Within r²SCAN, an In atom (bonded to 4 O; 3.72 Å from the defect) at an O vacancy holding one H (charge +1; as H on metal; the missing O was bonded to 2 In, 1 Ga and 1 Zn; nearest metals Ga at 1.8 Å, Zn at 2.0 Å, In at 2.5 Å, In at 3.1 Å and In at 3.7 Å) in amorphous InGaZnO4 with a low mass density of 5.24 g cm⁻³ (remark: not checked against measurements; a learned potential made the glass; without the cell's charged background, about 0.2 eV higher per unit of positive charge; with the core hole its sign may differ) is found to have an initial-state In 1s core-level binding energy shift relative to the In average in the defect-free film of -0.14 eV and an initial-state indium 1s core-electron binding energy minus that of the same atom without the defect of -0.16 eV.